Simulation summary

Calculations on a H interstitial (H_i) in Ta4N3 (space group I4/mmm) (most stable position, H coordination: 6 Ta) with r²SCAN yield a shortest H-Ta distance of 2.05 Å and a distance of H from the nearest ideal Ta site of 1.98 Å.
With r²SCAN, we obtain for diffusion of interstitial H in Ta (space group P42/mnm) (at the highest-energy saddle point for 3D diffusion, H coordinated by 3 Ta) a shortest H-Ta distance of 1.80 Å, a distance of H from the nearest ideal Ta site of 1.70 Å and a length of H's hop of 1.56 Å.